Computed values

| Formula | Space group | Case | Theory | Result |
|---|---|---|---|---|
| MAX-phase niobium gallium carbide | - | substitutional tin impurity at the gallium site, substituted fraction x = 1/8 | MGGAC | electronic density of states near the Fermi level (within about 0.4 eV) 0.388 states/eV per atom |
| Au$_8$Ag$_3$Ga$_2$ (110) | Cmmm | 7.0-Å-thick slab | PET-OMat-S (machine-learned potential) | specific surface energy 0.68 J/m^2 |